Rb2NdAs5O15 (Cc, no. 9) | r²SCAN (remark: 4f moments left out) | magnetic moment per atom 0.00 Bohr magnetons per atom
Na2MgTe2 (Ibam, no. 72) | r²SCAN+rVV10 | magnetic moment per atom 0.00 Bohr magnetons per atom
Ag2ZnGeTe4 (I-4) | r²SCANh | magnetic moment per atom 0.00 Bohr magnetons per atom
CsFeSiO4 (Pna21) | r²SCAN | magnetic moment per atom 0.00 Bohr magnetons per atom
Fe5Ir3 (P4/mmm, no. 123) | r²SCAN | magnetic moment per atom 2.32 Bohr magnetons per atom
Ca3Au (Pnma, no. 62) | r²SCAN | magnetic moment per atom 0.00 Bohr magnetons per atom
Pt2GeO6 (P42/mnm, no. 136) | r²SCAN | magnetic moment per atom 0.00 Bohr magnetons per atom
LiHfON (P4/mmm, no. 123) | r²SCAN | magnetic moment per atom 0.00 Bohr magnetons per atom
eta-W6Fe6C | r²SCAN | magnetic moment per atom 1.08 Bohr magnetons per atom
Sc6Te2Se (C2/m, no. 12) | r²SCAN | magnetic moment per atom 0.00 Bohr magnetons per atom
AgGaGeSe4 (I-4, no. 82) | r²SCANh | magnetic moment per atom 0.00 Bohr magnetons per atom
HfZrO4 (P21/c) | PBE0 | magnetic moment per atom 0.00 Bohr magnetons per atom